First-principles data

With r2SCAN meta-GGA, we obtain for a Zn atom (bonded to 4 O; 3.72 Å from the defect) at interstitial H (charge +1; as a hydroxyl; nearest metals Zn at 2.6 Å, In at 2.6 Å, In at 2.8 Å, Zn at 2.8 Å and Ga at 3.0 Å) in amorphous In-Ga-Zn oxide (In:Ga:Zn = 1:1:2) (remark: not checked against measurements; a learned potential made the glass; without the cell's charged background, about 0.2 eV higher per unit of positive charge; with the core hole its sign may differ) an initial-state contribution to the Zn 1s binding energy shift from the average over Zn atoms in the defect-free film of 0.37 eV and a ΔEB(Zn 1s, initial state) with respect to the same site in the defect-free cell of 0.12 eV.
Calculations on the reaction benzotriazole → C6H4N3* + H* (by N-H scission, opening one of the surface's Si-O bonds) on methylated a-SiO2 (SiOCH model) with 2.8 Si-CH3 and 1.4 OH per nm² (supercell area of 1.45 nm²) with optB88-vdW//r2SCAN+rVV10 (remark: not checked against measurements; one patch of a glass that a learned potential made; the slab may have a lower form) yield a reaction energy from the separated reactants to the adsorbed products of 0.61 eV.
With r2SCAN meta-GGA, we obtain for ZnO:La (P63mc, [La] = 1.2×10²¹ cm⁻³, 2.78% of Zn sites) (host at its undoped r2SCAN lattice constants, with an ordered array of neutral impurities) (remark: the same calculation in HSE06 missed its lab check) a SOC-induced change in the optical effective mass (undoped host, rigid-band approximation, same electron concentration) of 0.0 %.
With HSE06-D3(BJ)//r2SCAN+rVV10, we obtain for the reaction N-[C3H7Cl2Si]* + MoO2Cl2 → N-MoOCl2(O[C3H7Cl2Si])* at a full inhibitor layer of trichloro(propyl)silane (bound by Si(nPr)Cl3 + H* → SiC3H7Cl2* + HCl; 2.6 per nm²) on amorphous Si3N4 with 4.3 NH2 and 4.3 NH per nm² (1.16 nm² cell) (remark: not checked against measurements; its edge-sharing tetrahedra may be unusually reactive; one patch of a glass that a learned potential made; the slab has a lower form) a reaction energy from the separated reactants to the adsorbed products of -0.28 eV.
Calculations on NaTaO3 (perovskite) ((001) film at +3% biaxial strain, space group Cc, pseudocubic axes a ≤ b, single domain at 0 K and fixed strain) with DFT-LDA (remark: the same calculation in r2SCAN+rVV10 missed its lab check; a very soft mode makes the permittivity uncertain normal to the film; the cell is polar, so this may be a frozen ferroelectric's response; the soft mode is very sensitive to the pseudopotentials) yield an average static dielectric constant of 69.8, an out-of-plane static κ of 64.1, an a-axis static dielectric constant of 72.4, a total (electronic + ionic) dielectric constant along b of 72.8 and a static dielectric tensor component εcc of 64.1.
With r2SCAN meta-GGA, we obtain for Zn on Si's site in zinc-blende GeSi in F-43m (ordered model, charge -2) a Zn off-site displacement Δr of 0.00 Å.
Calculations on gaseous GeH3(SH)⁻ (doublet, anion of: (sulfanyl)germane) with ωB97X-D3(BJ) (remark: the ion is at best metastable) yield a shortest Ge–H bond length (central atom to ligand) of 1.569 Å, a longest center-to-ligand Ge–H distance of 1.628 Å, a r(Ge-S) of 2.646 Å, a smallest angle subtended at germanium by two bonded hydrogen atoms of 99 degrees, a ∠(H–Ge–H)_max of 102 degrees and a smallest hydrogen–germanium–sulfur angle of 92 degrees.
Calculations on the Ta (bcc)/Ir (fcc) heterojunction with (110)/(111) interface planes (stacking from bottom to top, 5:6 coincidence cell, strain ≤ 0.6%, close-packed rows rotated by 19° from one crystal to the next) with r2SCAN meta-GGA (remark: this method missed its lab check; an idealized interface) yield a Wad of the Ta/Ir interface with Ta below of 5.71 J/m2.
With r2SCAN with semicore states, we obtain for a Zn atom (bonded to 4 O at 1.93 to 2.06 Å) in amorphous In-Ga-Zn oxide (In:Ga:Zn = 5:1:3) (defect-free, quenched sample 3) (remark: such values missed their lab check; a learned potential made the glass) a ⁶⁷Zn quadrupole coupling constant (C_Q) of 10.0 MHz.
With LAK + Boltzmann transport with a constant mean free path, we obtain for B2 ScRu (DFT-r2SCAN optimised crystal structure) (remark: not checked against measurements) a three-axis-averaged transverse orbital Δρ/ρ(0) at Bℓ = 100 T nm (ℓ the mean free path) of 0.93 %, a three-axis-averaged transverse orbital Δρ/ρ(0) at Bℓ = 1000 T nm (ℓ the mean free path) of 22 %, an orbital Δρ/ρ (B ∥ I, three-axis average, Bℓ = 100 T nm) of 0.20 % and an orbital Δρ/ρ (B ∥ I, three-axis average, Bℓ = 1000 T nm) of 5.7 %.
Calculations on S on Si's site next to interstitial F in diamond cubic Si in Fd-3m (in its lowest form at each charge) with r2SCAN meta-GGA yield a (+/0) thermodynamic transition level above the valence band edge of 0.74 eV, a pressure coefficient of ε(+1/0) − EV of -12 meV/GPa and a linear pressure coefficient of E_CBM − ε(+1/0) of -5 meV/GPa.
With r2SCAN-D4//PBE0-D3(BJ), we obtain for gaseous WOBr an energy of the broken-symmetry doublet relative to the quartet of 36.9 kJ/mol.
Calculations on the reaction HfCl4 → HfCl3* + Cl* on bare C54-TiSi2(001) (1.57 nm² cell) with r2SCAN+rVV10 (remark: not checked against measurements; other bonds change too; the product is barely a minimum; the slab has a lower form) yield a reaction energy from the separated reactants to the adsorbed products of -3.41 eV.
Calculations on Co(CH2CHCH2)(CO)2* → Co(CH2CHCH2)(CO)* + CO* on Al/Co-terminated CoAl(110) with r2SCAN+rVV10//rev-vdW-DF2 (remark: this method puts whole depositions too far uphill; the energy of spin polarization is rev-vdW-DF2's; the slab's lower magnetic state isn't used) yield a reaction energy E_rxn, non-interacting separate adsorbates of -0.37 eV.
Calculations on the aqueous oxidation of the In-Sb bond of InCl2(H2O)-SbH2 (a cluster model of InSb) by Br2 (3 further explicit waters, etchant at 1 mol/L, one-step oxidation) with r2SCAN-D4/SMD//B3LYP-D4 (remark: this method missed its lab check; in ωB97M-V/SMD it lies below a neighboring minimum, so is no barrier from that side; includes the metal's uptake of water; the metal may hold too few waters) yield a G(TS) − G(separated reactants) at 25 °C for forming In-Br and Sb-Br while breaking In-Sb and Br-Br of 7.8 kJ/mol.
With transition-state theory on HSE06-D3(BJ)//r2SCAN+rVV10, we obtain for the reaction O-[C6H11]* + Hf(NMe2)4 → O-Hf(NMe2)3* + [C6H11]NMe2 (Hf(NMe2)4 = tetrakis(dimethylamido)hafnium) at a full inhibitor layer of 3-hexyne (bound by hexyne + H* → C6H11*; 2.7 per nm²) on amorphous TiO2 film surface with an areal OH density of 4.1/nm² (1.46 nm² periodic slab, gas held at 10 Pa) (remark: not checked against measurements; one patch of a glass that a learned potential made; with estimated vibrations) a log10(net TOF / s⁻¹) at 150 °C, without competing reactions of -11.4, a log10(net TOF / s⁻¹) at 250 °C, without competing reactions of -10.4 and a log10(net TOF / s⁻¹) at 350 °C, without competing reactions of -9.8.
Calculations on the reaction of WOCl4 with SiH2Cl2 to form WO(SiHCl2)Cl3 and HCl in the gas phase with CCSD(T)//ωB97X-D3(BJ) (ωB97X-V for some structures) (remark: not checked against measurements; its basis overbinds saddles with such heavy atoms, so the barrier is probably too low) yield an activation enthalpy at 298 K relative to the separated reactants on the singlet surface of 140.1 kJ/mol.
With HSE06 at r2SCAN's lattice, we obtain for a nearest-neighbor F(N)–B(Ga) pair in wurtzite GaN in P6_3mc (charge +2, Cs symmetry, local vibrational mode: the highest of 9) an ω_harm of 956 1/cm.
Calculations on the aqueous C2H8NO⁺ ion (singlet, protonated at alcohol O and amine N; ligand, in any protonation state: ethanolamine) with B3LYP-D4/C-PCM with no outer waters yield a highest vibrational wavenumber in the harmonic approximation of 3797 1/cm.
With ωB97M-V/SMD//B3LYP-D4 with no outer waters, we obtain for [TiF3(H2O)3]+ in aqueous media (distorted octahedral, S = 0) an intrinsic atomic orbital (IAO) charge of the Ti atom of 1.69 e, an average intrinsic atomic orbital (IAO) charge per F ligand of -0.45 e, a mean q_IAO per H₂O ligand of 0.22 e and an IAO partial charge of the most positively charged hydrogen atom of 0.454 e.
Calculations on a 3-layer stack of GaS in AbbA BaaB AbbA stacking (bottom-up stacking notation, uppercase anions) with r2SCAN+rVV10 (remark: not checked against measurements) yield an E_VBM − E_vac (top-side vacuum, k at 0.10 of Γ→K) of -6.055 eV, a fraction of the VBM probability density in layer 1 from the bottom of 24 %, a fraction of the VBM probability density in layer 2 from the bottom of 51 %, a fraction of the VBM probability density in layer 3 from the bottom of 24 %, a CBM energy at the M point referenced to the top-surface vacuum level of -3.886 eV and a contribution of layer 1 from the bottom to the conduction band minimum of 24 %.
With r2SCAN+rVV10//rev-vdW-DF2, we obtain for the bond scission of adsorbed CF3CHO that gives CF3CO* and H* on rhodium (211) (remark: not checked against measurements; the slab's lower magnetic state isn't used) a reaction energy E_rxn, non-interacting separate adsorbates of -0.44 eV.
With PBEsol on r2SCAN+rVV10 geometries, we obtain for anatase TiO2:Mg (2 Mg replacing Ti, 2 O vacancies, 8-formula-unit cell) (most stable configuration found, fully relaxed cell, P21 symmetry, ideal anatase axes with a ≤ b) (remark: not checked against measurements; the anatase cell is probably only metastable; the anatase cell is partly reconstructed) an a-axis Born effective charge averaged over the Ti atoms of 5.00 e, a mean Born effective charge Z*bb of Ti of 5.08 e, a ⟨Z*cc⟩ of Ti of 5.44 e, an a-axis Born effective charge averaged over the Mg atoms of 2.26 e, a mean Born effective charge Z*bb of Mg of 2.16 e and a ⟨Z*cc⟩ of Mg of 2.42 e.
Calculations on an O atom (bonded to 1 In and 2 Ga at 1.83 to 2.12 Å) in amorphous InGaZnO4 of low density (4.75 g/cm³) (defect-free, quenched sample 2) with LAK on r2SCAN geometries (remark: such values missed their lab check; a learned potential made the glass) yield a C_Q (e²qQ/h) of ¹⁷O of 4.68 MHz.
With r2SCAN+rVV10, we obtain for the Ru(0001) surface with a (2×2) quarter-monolayer oxygen overlayer at hcp sites and 4.0 subsequently adsorbed chlorine atoms per nm² (cell area 1.01 nm²) (remark: a rebuilt layer, which a real surface needn't reach; from a provisional projection) an ICOHP_avg of unbroken back bonds to O and Ru (pre-modification, surface Ru that bonds to 1 added Cl) of -1.58 eV and a mean ICOHP of the unbroken Ru–O and Ru–Ru backbonds after surface modification (surface Ru bound to 1 of the added Cl atoms) of -1.57 eV.
Calculations on the N_Cu defect 3.6 Å below the Cu(100) surface (off-site relaxation of N) with RPBE on rescaled rev-vdW-DF2 geometries (remark: the same calculation in rev-vdW-DF2 missed its lab check on pure metals) yield an energy change on replacing one copper atom with nitrogen drawn from gaseous NH3 less 3/2 H2, the removed atom going to solid copper of 3.78 eV and an energy change on moving the impurity to this site from an equivalent site 5.4 Å below the surface of 0.01 eV.
With ωB97M-V//ωB97X-D3(BJ), we obtain for the gas-phase dissociative ionization e⁻ + AlH2(OMe) → AlH2 + OCH3⁺ (rearranged) + 2 e⁻ (remark: not checked against measurements) a thermochemical threshold Eth(0 K) of 12.14 eV.
Calculations on SiH3N(C(CH3)(NCH3))(CH3)/Si-terminated CoSi2(111) with r2SCAN+rVV10//rev-vdW-DF2 (remark: the same calculation in rev-vdW-DF2 missed its lab check on binding energies) yield an adsorption Gibbs free energy ΔG_ads(T, p) at T = 200 °C and p = 10 Pa, harmonic approximation of 0.27 eV, an adsorption Gibbs free energy ΔG_ads(T, p) at T = 300 °C and p = 10 Pa, harmonic approximation of 0.57 eV and an adsorption Gibbs free energy ΔG_ads(T, p) at T = 400 °C and p = 10 Pa, harmonic approximation of 0.87 eV.
Calculations on the protonolysis channel of the gas-phase NbCl5 + (CH3)2NNH2 reaction leading to Nb(CH3N(CH3)NH)Cl4 + HCl with ωB97M-V//ωB97X-D3(BJ) (remark: this method missed its lab check on transition metals' reaction enthalpies) yield a ΔrH(298 K) of -43.7 kJ/mol, a Gibbs free energy change for the reaction at 100 °C and 1 bar of -34.5 kJ/mol, a Gibbs free energy change for the reaction at 200 °C and 1 bar of -32.1 kJ/mol, a Gibbs free energy change for the reaction at 300 °C and 1 bar of -30.0 kJ/mol and a Gibbs free energy change for the reaction at 400 °C and 1 bar of -27.9 kJ/mol.
With ωB97M-V//ωB97X-D3(BJ), we obtain for removal of one neutral fluorine atom from gaseous CF2I⁻ to leave CFI⁻ (remark: not checked against measurements) a dissociation energy D_0 of 5.11 eV.
With rev-vdW-DF2//r2SCAN+rVV10, we obtain for the reaction C4H10O3P* + H* → BuPO3H2 at a full inhibitor layer of butylphosphonic acid (bound by BuPO3H2 + OH* → PC4H10O3* + H2O; 5.4 per nm²) on amorphous Al2O3 with 7.2 OH per nm² (1.11 nm² cell) (remark: r2SCAN+rVV10 missed its lab check on layers' densities and losses; one patch of a glass that a learned potential made; other bonds change too; the slab has a lower form) a ΔE_rxn to the separated products of 0.66 eV.
With PBE0-D3(BJ)/SMD//B3LYP-D4, we obtain for the aqueous cleavage of the Si-C bond of Si(OSiH3)(OH)2-CH3 (a cluster model of a low-k organosilicate) by F⁻ (3 further explicit waters, etchant at 1 mol/L, associative path) (remark: this method missed its lab check) a G_rel of the reactant complex (RC) at 25 °C, with the infinitely separated reactants set to zero of 15.4 kJ/mol, a free energy of the Si–F bond-forming transition state TS1 relative to the isolated reactants at 25 °C of 62.7 kJ/mol, a G(adduct intermediate) − G(separated reactants) at 25 °C of 48.0 kJ/mol, a ΔG‡(TS2) with respect to the separated reactants for Si–C scission with H transfer at 25 °C of 163.1 kJ/mol and a Gibbs energy ΔG of the post-reactive complex relative to the reactants at infinite separation (25 °C) of -60.0 kJ/mol.